Calculated properties

| Crystal | Symmetry | Case | Method | Result |
|---|---|---|---|---|
| Ti3Pb | P63/mmc | - | MACE-MPA-0 (machine-learned potential) | lowest Γ-point phonon frequency excluding acoustic modes (imaginary reported as negative) 55.39 cm-1 |
| TaCu₂Al₃ | P4mm | - | DFT (PBEsol) | lowest Γ-point phonon frequency excluding acoustic modes (imaginary reported as negative) 61.64 cm-1 |
| CsCu₃Se₂ | P-3m1 | - | PET-MAD-S 1.6+D3(BJ) (machine-learned potential) | lowest Γ-point phonon frequency excluding acoustic modes (imaginary reported as negative) 43.22 cm-1 |
| Al₃NPAs | Imm2 | at 7.5 GPa | DFT (PBEsol) | lowest Γ-point phonon frequency excluding acoustic modes (imaginary reported as negative) 81.53 cm-1; κl,avg (300 K) 17.82 W/(m K); κl,avg (300 K, no isotope scattering) 17.83 W/(m K) |
| Au3Ga3S3Te2Se | P31m | - | r2SCAN+D3(BJ) | lowest Γ-point phonon frequency excluding acoustic modes (imaginary reported as negative) 25.57 cm-1 |
| BaCa2P2 | P-3m1 | +3% uniaxial strain along [11-20], other dimensions held | r2SCAN meta-GGA | lowest Γ-point phonon frequency excluding acoustic modes (imaginary reported as negative) 75.72 cm-1; mean electronic dielectric constant ε∞ 6.068; n∞ (orientational average) 2.463 |
| W₂P | I4/mcm | on the lattice of W2B | DFT (PBEsol) | lowest Γ-point phonon frequency excluding acoustic modes (imaginary reported as negative) 153.9 cm-1 |
| Ti4RuAg | P4/mmm | - | HSE03 | lowest Γ-point phonon frequency excluding acoustic modes (imaginary reported as negative) 89.75 cm-1 |
| Sn9Si | R3m | +2% biaxial strain in the (0001) plane | PET-MAD-S 1.6 (machine-learned potential) | lowest Γ-point phonon frequency excluding acoustic modes (imaginary reported as negative) 27.32 cm-1 |
| In4S2Te3Se | P1 | +2% biaxial strain in the (010) plane | r2SCAN meta-GGA | lowest Γ-point phonon frequency excluding acoustic modes (imaginary reported as negative) 33.70 cm-1 |
| Ti₂SnN | R-3m | - | r2SCAN meta-GGA | lowest Γ-point phonon frequency excluding acoustic modes (imaginary reported as negative) 100.6 cm-1 |
| LaIr₂ | Fd-3m | - | optB88-vdW | lowest Γ-point phonon frequency excluding acoustic modes (imaginary reported as negative) 51.17 cm-1 |